Calculated properties

compound; symmetry; system; theory; remark; result
oxygen vacancy (V_O) close to the interface between amorphous La2O3 and amorphous SiO2; -; 3.1 Å into the amorphous La2O3 from interface 1, at a site bonded to 4 La; TASK; "one site in one model; the glass itself may hold the carrier; not converged with the cell's size; a charge may be bound only by the small cell; the same calculation in HSE06 missed its lab check"; (-1/-2) charge transition level above the VBM of amorphous La2O3 4.77 eV
reaction Co(CH2CHCH2)(CO)3(g) + 9/2 O2(g) → Co(s) + 6 CO2(g) + 5/2 H2(g); -; -; optB88-vdW//rev-vdW-DF2; this method missed its lab check, putting depositions too far uphill; "electronic reaction energy ΔEr -18.97 eV; ΔrG at 200 °C, pi = 1 bar for every gas -20.61 eV; ΔrG at 300 °C, pi = 1 bar for every gas -20.90 eV; ΔrG at 400 °C, pi = 1 bar for every gas -21.18 eV"
gas-phase silylation Sc(Me-amd)Cp2 + SiH4 → Sc(SiH3)Cp2 + HMe-amd; -; HMe-amd: N,N'-dimethylacetamidine, Me-amd: N,N'-dimethylacetamidinate; ωB97M-V//ωB97X-D3(BJ); -; "κ_Eck at 100 °C for the highest-lying TS 1; κ_Eck at 200 °C for the highest-lying TS 1; κ_Eck at 300 °C for the highest-lying TS 1; κ_Eck at 400 °C for the highest-lying TS 1"
substitutional Ti on the Ru site in amorphous Ru50Ti50; -; mean over sites; PBEsol on r2SCAN geometries; "not checked against measurements; a learned potential made the glass"; substitution energy relative to bulk Ti and bulk Ru 0.13 eV
interstitial H in a non-crystalline In-Ga-Zn mixed oxide (In:Ga:Zn = 2:3:1 by moles of metal); -; 174-atom sample no. 6; DD-PBE0 + transition-state theory with r2SCAN prefactors; "a learned potential made the glass; the activation energy is too high, to judge by measurements"; base-10 logarithm of the diffusivity prefactor D0 in cm²/s in the +1 charge state, 100–400 °C -1.9
HfO2 with the monoclinic P21/c structure and dual cation substitution by La (6.25%) and V (6.25%); -; stress-free, one quasi-random Hf28La2V2O64 cell; DFT-LDA; not checked against measurements; total energy relative to the ferroelectric orthorhombic phase (Pca21) -27.6 meV per formula unit
4H-SiC; P6_3mc; silicon-on-carbon antisite defect neighboring magnesium incorporated on the silicon sublattice (Si_C–Mg_Si), on the hexagonal site of Si and the quasi-cubic site of C, net spin 1 μB at charge +1 and 0 μB at charge 0, in a metastable form at charge 0; r2SCAN meta-GGA; "it has rearranged away from the named sites; one charge is never the lowest (negative U)"; "total mass-weighted distortion ΔQ (+1/0) 2.99 amu^½ Å; largest atomic displacement between the +1 and 0 charge states 0.40 Å"
Ti2AlC; P6_3/mmc; MAX-phase structure, in tension along [10-10], other stresses relaxed; r2SCAN meta-GGA; "not checked against measurements; in r2SCAN an instability sets in before the peak"; critical engineering strain εc at peak tensile stress 20 %
structurally amorphous Ru72Ta18N10; -; melt-quenched; DFT (PBEsol); a learned potential made the glass; "characteristic distance from N to its nearest N neighbour 2.78 Å; typical distance from N to its nearest Ta neighbor 2.08 Å; typical distance from N to its nearest Ru neighbor 2.02 Å; characteristic distance from Ta to its nearest Ta neighbour 3.08 Å; typical distance from Ta to its nearest Ru neighbor 2.58 Å; characteristic distance from Ru to its nearest Ru neighbour 2.52 Å"
Mo; Im-3m; cleavage fracture on a (100) plane decorated with Fe_Mo substitutional defects, 2.52 Fe per nm² or 1 per 4 primitive cells of the plane, neutral cell, cut between atomic planes 1.58 Å apart; RPBE on rescaled r2SCAN geometries; "not checked against measurements; may be of another magnetic state"; "W_sep(with Fe) − W_sep(pure) per Fe atom for rigid cleavage -1.02 eV; ideal cleavage strength (rigid separation, estimated at the opening where the r2SCAN stress peaks) 35.8 GPa; relative change in peak traction compared with the pure crystal, estimated at the r2SCAN peak opening -3.7 %"
amorphous Ga-Zn mixed oxide with a molar Ga-to-Zn ratio of 5:1; -; "O atom (bonded to 2 Ga and 1 Zn; 2.87 Å from the defect) at an O vacancy (charge +2; the missing O was bonded to 3 Ga; nearest metals Ga at 2.0 Å, Ga at 2.2 Å, Ga at 2.2 Å, Ga at 3.1 Å and Ga at 3.6 Å)"; r2SCAN meta-GGA; "not checked against measurements; a learned potential made the glass; without the cell's charged background, about 0.2 eV higher per unit of positive charge; with the core hole its sign may differ"; "initial-state O 1s core-level binding energy shift relative to the O average in the defect-free film 0.16 eV; O 1s binding energy shift without final-state effects, relative to the same atom in the absence of the defect 0.33 eV"
O_ad on Rh(100); -; -; rev-vdW-DF2; -; "net atoms-in-molecules (AIM) charge of the adsorbate -0.81 e; change in work function due to adsorption of one adsorbate per 1.16 nm² 0.07 eV; highest harmonic vibrational frequency of the adsorbate 381 1/cm"
amorphous InGaZnO_x (In/Ga/Zn molar ratio 4/1/1); -; Zn atom (bonded to 4 O at 1.89 to 2.06 Å), defect-free, quenched sample 7; LAK on r2SCAN geometries; "such values missed their lab check; a learned potential made the glass"; C_Q (e²qQ/h) of ⁶⁷Zn 24.1 MHz
gaseous TiF4; -; name: titanium tetrafluoride; binary-encounter-Bethe (BEB) theory on G0W0 levels//ωB97X-D3(BJ); not checked against measurements; "total EI cross section (20 eV) 0.977 Å²; total EI cross section (30 eV) 3.28 Å²; total EI cross section (50 eV) 5.79 Å²; total EI cross section (70 eV) 6.97 Å²; total EI cross section (100 eV) 7.60 Å²; total EI cross section (200 eV) 7.14 Å²"
layered hexagonal (held flat) AlN with Ca on 8.33% of the cation sites and Ti on 8.33% of the cation sites; -; clamped to the wurtzite phase's (0001) plane at -2% biaxial strain, one quasi-random Al40Ca4Ti4N48 cell; r2SCAN+rVV10; -; "volume per cation 19.32 Å³; axial ratio 1.474; σ∥ (mean in-plane stress, tensile positive) -44.3 GPa"
sphalerite (ZnS); -; vacancy on the zinc sublattice neighboring copper incorporated on the zinc sublattice (V_Zn–Cu_Zn), in the lowest form on its migration path; DFT (PBEsol); not checked against measurements; "minimum eigenvalue of the elastic dipole tensor P(q = -2), electron chemical potential at the VBM (positive for a defect that expands the host) -8.8 eV; second-largest principal value of the elastic dipole tensor Pij at q = -2 with the Fermi level at the valence band edge (positive sign for expansion) -5.8 eV; elastic dipole tensor, max. principal value (q = -2, EF at VBM, > 0 for expansion) -5.5 eV"
hydroxylated monoclinic ZrO2(-111) surface (4.5 bridging OH/nm²); -; F atom (bonded to Zr of the surface) of reacted CF2 (split into CHFO (with OH from the slab, on Zr) and F (on Zr)), coverage 0.75 per nm²; HSE06 ΔSCF on r2SCAN+rVV10 geometries; "not checked against measurements; other products may be lower"; F 1s BE shift (reference: F attached to C in CF2 vapor) -7.10 eV
SiO2/Si(110); -; "O atom (bonded to 2 Si at 1.63 to 1.67 Å with an angle of 134°; 2.9 Å from the defect's centre; 0.3 Å into the amorphous SiO2 from the interface) at a Si dangling bond (backed by two O and one Si) with added OH (charge 0; 1.6 Å into the amorphous SiO2 from the interface) in a stack"; PBEsol ΔSCF on HSE06 geometries; "atoms' shifts narrowly missed their lab check; one small model of the interface"; "oxygen 1s binding energy minus its average over the interior of the amorphous SiO2 lacking the defect -0.90 eV; O 1s binding energy shift due to initial-state effects, relative to the line averaged over the interior of the amorphous SiO2 before the defect is introduced 0.23 eV; core-hole relaxation contribution to the O 1s chemical shift vs. the defect-free a-SiO2 interior average -1.13 eV"
Si2N2O; Cmc21; interstitial Au, in the lowest form on its migration path; r2SCAN meta-GGA; "a rival form or path lies close; not checked against measurements"; "minimum eigenvalue of the elastic dipole tensor P(q = -1), electron chemical potential at the VBM (positive for a defect that expands the host) 8.5 eV; second-largest principal value of the elastic dipole tensor Pij at q = -1 with the Fermi level at the valence band edge (positive sign for expansion) 12.6 eV; elastic dipole tensor, max. principal value (q = -1, EF at VBM, > 0 for expansion) 20.7 eV"
amorphous In-Ga-Zn oxide (In:Ga:Zn = 1:1:2); -; "H atom (neighbours Ga at 1.65 Å (which has 3 O), Zn at 1.96 Å (3 O); nearest O at 2.80 and 2.90 Å) at an O vacancy holding two H (charge +2; as one H on metal and a hydroxyl; the missing O was bonded to 1 Ga and 2 Zn; nearest metals Ga at 1.9 Å, Zn at 2.0 Å, Zn at 2.5 Å, Ga at 3.3 Å and Zn at 3.4 Å)"; HSE06 on r2SCAN geometries; "such values missed their lab check, which had only other elements; a learned potential made the glass"; "²H quadrupolar coupling constant (C_Q) 0.063 MHz; electric field gradient asymmetry parameter 0.15"
atomic chlorine on the Ni-terminated (100) surface of δ-Ni2Si (lattice axes b < a < c), precovered with 7.6 O atoms per nm²; -; 1.05 nm² cell; r2SCAN+rVV10//rev-vdW-DF2; "the same calculation in rev-vdW-DF2 missed its lab check on clean surfaces; the surface itself rearranges; the layer has a lower arrangement that the search missed; may include a further rebuilding of the surface"; adsorbate binding energy (negative = attractive) -3.71 eV
adsorbed Cl atom on the Si-terminated CoSi2(111) surface precovered with 5.4 N atoms/nm²; -; 1.12 nm² cell; optB88-vdW//rev-vdW-DF2; "the same calculation in rev-vdW-DF2 missed its lab check on clean surfaces; the surface itself rearranges; the layer rearranges into a lower form than its reference; may include a further rebuilding of the surface; the layer is metastable"; "adsorbate binding energy (negative = attractive) -3.32 eV; change in adsorption energy relative to the clean surface (positive = weaker binding) -0.17 eV"
surface reaction RhF6(ads) → RhF5(ads) + F(ads) on Al/Rh-terminated RhAl(110) with 15.8 Rh adatoms per nm²; -; 1.01 nm² cell; harmonic transition-state theory on r2SCAN+rVV10//rev-vdW-DF2; "the same calculation in rev-vdW-DF2 missed its lab check on clean surfaces' barriers; the surface itself rearranges; may include the slab's own magnetism; the program warned about an electronic state; may be too fast, as any rise to the separated fragments isn't counted"; "decadic logarithm of the forward rate coefficient in s⁻¹ at 200 °C 9.9; decadic logarithm of the forward rate coefficient in s⁻¹ at 300 °C 10.4; decadic logarithm of the forward rate coefficient in s⁻¹ at 400 °C 10.7"
amorphous Ga-Zn mixed oxide with a molar Ga-to-Zn ratio of 1:1; -; "O atom (bonded to 1 Ga and 2 Zn; 3.97 Å from the defect) at interstitial H (charge +1; as a hydroxyl; nearest metals Zn at 2.4 Å, Ga at 2.4 Å, Zn at 2.4 Å, Ga at 2.6 Å and Zn at 3.0 Å)"; LAK on r2SCAN geometries; "such values missed their lab check; a learned potential made the glass"; electric quadrupole coupling constant C_Q of the O-17 nucleus 4.67 MHz